formula  case  theory  remark  0 K thermochemical threshold energy [eV]
gas-phase dissociative electron attachment e⁻ + Ta(NtBu)Br → Ta(NtBu)⁻ + Br  -  ωB97M-V//ωB97X-D3(BJ)  not checked against measurements; a ground state's spin is unsure; spin-contaminated  3.38
the gas-phase dissociative ionization e⁻ + SbH2Cl → SbH2 + Cl⁺ + 2 e⁻  -  PBE0-D3(BJ)//ωB97X-D3(BJ)  not checked against measurements  16.18
electron-induced cleavage of a free Ru(C$_{6}$H$_{6}$)(C$_{4}$H$_{6}$) molecule into neutral Ru(C$_{4}$H$_{6}$), the C$_{6}$H$_{6}$⁺ fragment ion and 2 outgoing electrons  ligand: butadiene  PBE0-D3(BJ)//ωB97X-D3(BJ)  not checked against measurements  12.05
gas-phase dissociative ionization e⁻ + InMe(vinyl) → In(vinyl) + CH3⁺ + 2 e⁻  -  r2SCAN-D4//ωB97X-D3(BJ)  not checked against measurements  11.19